First-principles data

TiWB2 (I41md)
functional: r2SCAN meta-GGA
V/N: 10 Å³ per atom

La5Co19 (R-3m)
functional: r2SCAN meta-GGA
site magnetic moment (max.): 1.87 Bohr magnetons
magnetization: 0.86 T
abs((N_↑ − N_↓)/(N_↑ + N_↓)) at E_F: 69 %
ferromagnetic stabilization energy relative to the lowest competing magnetic order: 31 meV per magnetic atom
experiment: La5Co19 (phase not stated): saturation magnetisation 0.625 T

Cd2VO3(PO4) (P21)
functional: r2SCAN+U
calculated electronic band gap: 3.5 eV

double perovskite Ba2YSbO6 (Fm-3m)
functional: r2SCAN meta-GGA
magnetic moment per atom: 0.0 Bohr magnetons per atom

Li5MnN4 (Pmmn)
functional: DFT (PBE)
ρ_calc: 2.42 g/cm³
ΔE vs. competing phases: -31 meV per atom
atomisation energy per atom: 3.84 eV atom⁻¹

ZrTa2V6 (I41/amd)
functional: r2SCAN meta-GGA
bulk modulus B: 182 GPa

Na2CaSc2O5 (Cm)
functional: HSE06 hybrid DFT
V/N: 12 Å³ per atom

Rb2SbBrCl4 (Cm)
functional: a fit to the RPA's screening (on r2SCAN's bands)
range-separation parameter of the model dielectric function: 1.21 Å⁻¹

Lu2AgAuTe4 (P21)
functional: r2SCAN+rVV10
magnetic moment per atom: 0.0 Bohr magnetons per atom

LiEuO2 (P21/c)
functional: r2SCAN meta-GGA
V/N: 14 Å³ per atom

Ag2TcI2Cl4 (I4/mmm)
functional: r2SCAN+rVV10
ρ_calc: 4.93 g/cm³
ΔE vs. competing phases: 122 meV per atom
atomisation energy per atom: 2.92 eV atom⁻¹
Fermi-level density of states: 0.50 per eV per atom

AgPbOBr (P4/nmm)
functional: r2SCAN+rVV10
ρ_calc: 7.71 g/cm³
ΔE vs. competing phases: 9 meV per atom
atomisation energy per atom: 3.50 eV atom⁻¹

Li2SrAs2 (I4/mmm)
functional: DFT (PBE)
heat of formation: -0.9 eV atom⁻¹

BaMo3Te3 (P63/m)
functional: HSE06 hybrid DFT
calculated electronic band gap: 0.0 eV

HfZrCoAs (P21/m)
functional: r2SCAN meta-GGA
ρ_calc: 9.68 g/cm³
Fermi-level density of states: 0.60 per eV per atom

LiCoP3O9 (P212121), element: Li
functional: r2SCAN+U
mean binding energy of the Li: 5.07 eV per atom
mean voltage for removing all the Li: 5.07 V
swelling with the Li, against the emptied crystal: 3.1 %
energy above rivals with all the Li removed: 9 meV per atom
mean voltage of taking out all its Li: 5.07 V

K3SbS2F4 (C2)
functional: r2SCAN meta-GGA
ρ_calc: 2.94 g/cm³
ΔE vs. competing phases: 28 meV per atom
atomisation energy per atom: 3.61 eV atom⁻¹

BaCaThO4 (Cmc21)
functional: HSE06 hybrid DFT
calculated electronic band gap: 4.6 eV

HgFeI4 (I-4)
functional: r2SCAN+U+rVV10
site magnetic moment (max.): 3.59 Bohr magnetons
magnetization: 0.00 T
ferromagnetic stabilization energy relative to the lowest competing magnetic order: -1 meV per magnetic atom

Na5Au3 (I4/mcm)
functional: r2SCAN meta-GGA
magnetic moment per atom: 0.0 Bohr magnetons per atom

FeO(OH)2 (P1)
functional: HSE06 hybrid DFT
electronic band gap at the HSE06 level: 1.82 eV

LiCuRh2Te4 (P-3m1)
functional: r2SCAN meta-GGA
modulus of rigidity (G): 29 GPa
modulus of elasticity: 76 GPa

calcium manganite (CaMnO3) (Pnma)
functional: r2SCAN+rVV10
V/N: 10 Å³ per atom

FeNi2Al3 (P-3m1)
functional: r2SCAN meta-GGA
ρ_calc: 5.95 g/cm³
ΔE vs. competing phases: 33 meV per atom
atomisation energy per atom: 4.64 eV atom⁻¹
Fermi-level density of states: 0.39 per eV per atom

LiLuZnWO6 (R3)
functional: HSE06 hybrid DFT
magnetic moment per atom: 0.0 Bohr magnetons per atom

Na5Ni2F12 (C2)
functional: r2SCAN+U
heat of formation: -2.4 eV atom⁻¹

Li5Ni3Cu12 (R3m)
functional: r2SCAN meta-GGA
magnetic moment per atom: 0.0 Bohr magnetons per atom

BaMgGe (Pnma)
functional: HSE06 hybrid DFT
calculated electronic band gap: 0.4 eV

cadmium metatantalate (CdTa2O6) (P42/mnm)
functional: r2SCAN meta-GGA
magnetic moment per atom: 0.0 Bohr magnetons per atom

hexagonal InGaO3 (P63/mmc)
functional: r2SCAN meta-GGA
modulus of rigidity (G): 83 GPa
modulus of elasticity: 218 GPa

TaOsSi (P-62m)
functional: r2SCAN meta-GGA
ρ_calc: 14.98 g/cm³
ΔE vs. competing phases: 29 meV per atom
atomisation energy per atom: 7.49 eV atom⁻¹
Fermi-level density of states: 0.72 per eV per atom

cubic perovskite rubidium manganese trichloride
functional: r2SCAN+U+rVV10 fit to orders, Monte Carlo
antiferromagnetic ordering temperature T_N by total-energy mapping: 104 K
experiment: Néel temperature 112.5 K (cubic, high-pressure phase)